Calculated properties

| compound | space group | system | theory | result |
|---|---|---|---|---|
| GaSb | No. 205 | - | PBE | DOS within ~0.4 eV of E_F 0.191 states/eV per atom |
| Zn2NiPt | No. 47 | (1 1 0)-oriented surface, 10.7 Å thick film | optB88-vdW | DOS within ~0.2 eV of E_F 0.370 states/eV per atom |